DFT results

When monoclinic AuSbTe(110) surface in C2/c (12.6-Å-thick slab) is calculated with r2SCAN meta-GGA, the surface formation energy is 0.21 J m⁻². We ran HSE12s on tetragonal Ru<sub>4</sub>YP<sub>2</sub>(001) surface in P4<sub>2</sub>/mnm (9.4-Å-thick slab) (remark: doubtful: it includes the strain energy of another functional's geometry) and found that its surface formation energy is 2.44 J m⁻². When the (110) surface of V3Ru2 in P4/mmm (6.3 Å film) is calculated with vdW-DF3-opt1 (remark: doubtful: it includes the strain energy of another functional's geometry), the surface formation energy is 2.93 J m⁻². When tetragonal Pd<sub>4</sub>Mn(110) surface in I4/m (4.3-Å-thick slab) is calculated with N12 (remark: not the ground state; doubtful: it includes the strain energy of another functional's geometry), the surface formation energy is 1.84 J m⁻². When the (110) surface of NbAs2 in C2/m (9.3 Å film) is calculated with MACE-MPA-0 (machine-learned potential), the surface formation energy is 1.40 J m⁻². We ran r2SCAN meta-GGA on tetragonal NbY<sub>4</sub>N<sub>5</sub>(110) surface in I4 (15.8-Å-thick slab) and found that its surface formation energy is 1.82 J m⁻². We ran PET-MAD-S 1.6 (machine-learned potential) on the (10-10) surface of Ga3As2Sb in P31m (6.2 Å film) and found that its surface formation energy is 0.57 J m⁻². When rhombohedral Zn<sub>4</sub>CdS<sub>2</sub>Te<sub>3</sub>(11-20) surface in R3m (6.2-Å-thick slab) is calculated with r2SCAN+D3(BJ)+SOC (remark: doubtful: it includes the strain energy of another functional's geometry), the surface formation energy is 0.46 J m⁻². We ran BEEF-vdW on the (100) surface of ScTe2 in Immm (11.7 Å film) (remark: doubtful: it includes the strain energy of another functional's geometry) and found that its surface formation energy is 0.61 J m⁻². We ran TM on tetragonal V<sub>2</sub>Ti<sub>2</sub>HfN<sub>5</sub>(110) surface in I4/mmm (8.5-Å-thick slab) (remark: doubtful: it includes the strain energy of another functional's geometry) and found that its surface formation energy is 1.49 J m⁻². When tetragonal RhZrHf<sub>4</sub>(110) surface in P4/mmm (9.1-Å-thick slab) is calculated with r2SCAN meta-GGA, the surface formation energy is 1.73 J m⁻². When monoclinic GaAgSTe(010) surface in Cc (12.7-Å-thick slab) is calculated with r2SCAN+SOC (remark: doubtful: it includes the strain energy of another functional's geometry), the surface formation energy is 0.32 J m⁻². We ran r2SCAN meta-GGA on the (110) surface of BeCdSe2 in I-42d (6.0 Å film) and found that its surface formation energy is 0.45 J m⁻². We ran PET-OMat-S (machine-learned potential) on the (110) surface of InNiGe in F-43m (10.4 Å film) and found that its surface formation energy is 0.84 J m⁻². We ran HSE06 hybrid DFT on monoclinic PbMgSe<sub>2</sub>(100) surface in C2/m (16.2-Å-thick slab) and found that its surface formation energy is 0.55 J m⁻². When rhombohedral HgCaO<sub>2</sub>(11-20) surface in R-3m (7.1-Å-thick slab) is calculated with DFT (PBEsol), the surface formation energy is 0.59 J m⁻². When the (100) surface of SnS in I4/m (11.1 Å film) is calculated with MS0 (remark: doubtful: it includes the strain energy of another functional's geometry), the surface formation energy is 0.06 J m⁻². We ran HSE06 hybrid DFT on tetragonal Cu<sub>3</sub>YSr<sub>2</sub>O<sub>6</sub>(101) surface in P4/mmm (7.1-Å-thick slab) (remark: doubtful: it includes the strain energy of another functional's geometry) and found that its surface formation energy is 0.84 J m⁻². When tetragonal RuCrNb<sub>2</sub>(110) surface in P4/mmm (4.4-Å-thick slab) is calculated with r2SCAN+SOC, the surface formation energy is 2.44 J m⁻². When the (10-10) surface of MgCu3Zn2 in P63/mmc (10.8 Å film) is calculated with PET-OMat-S (machine-learned potential), the surface formation energy is 1.33 J m⁻². When tetragonal AgNiPt<sub>4</sub>(110) surface in P4/mmm (3.9-Å-thick slab) is calculated with r2SCAN meta-GGA (remark: doubtful: it includes the strain energy of another functional's geometry), the surface formation energy is 2.03 J m⁻². We ran rev-vdW-DF2 on the (001) surface of FeB-type HfSi in Pnma (7.8 Å film) (remark: doubtful: it includes the strain energy of another functional's geometry) and found that its surface formation energy is 2.60 J m⁻². When monoclinic SnInI<sub>3</sub>(110) surface in C2/m (12.9-Å-thick slab) is calculated with r2SCAN meta-GGA, the surface formation energy is 0.11 J m⁻². We ran EAM (force field) on L12 Al<sub>3</sub>Zr(111) surface (4.7-Å-thick slab) and found that its surface formation energy is 0.97 J m⁻². We ran r2SCAN meta-GGA on cubic In<sub>2</sub>Y<sub>6</sub>C(111) surface in Fm-3m (16.8-Å-thick slab) and found that its surface formation energy is 1.03 J m⁻². We ran r2SCAN meta-GGA on hexagonal Ti<sub>4</sub>SiC<sub>2</sub>As(11-20) surface in P-6m2 (6.2-Å-thick slab) and found that its surface formation energy is 2.21 J m⁻². When cubic TiMnF<sub>6</sub>(001) surface in Fm-3m (7.9-Å-thick slab) is calculated with DFT (PBEsol), the surface formation energy is 0.22 J m⁻². When tetragonal In<sub>4</sub>Hf<sub>3</sub>(110) surface in P4/mbm (14.3-Å-thick slab) is calculated with DFT (PBEsol), the surface formation energy is 1.17 J m⁻². We ran HISS on the (100) surface of NaAlSe2 in I4/mcm (11.3 Å film) (remark: doubtful: it includes the strain energy of another functional's geometry) and found that its surface formation energy is 0.17 J m⁻². We ran DFT (PBEsol) on orthorhombic MoNb<sub>2</sub>Ge<sub>6</sub>(001) surface in C222 (20.1-Å-thick slab) and found that its surface formation energy is 1.81 J m⁻². When tetragonal Pd<sub>2</sub>NpGe<sub>2</sub>(100) surface in I4/mmm (4.1-Å-thick slab) is calculated with DFT-LDA, the surface formation energy is 1.54 J m⁻². We ran N12 on orthorhombic Sc<sub>2</sub>SbBi(010) surface in Pbcm (10.8-Å-thick slab) (remark: doubtful: it includes the strain energy of another functional's geometry) and found that its surface formation energy is 0.80 J m⁻².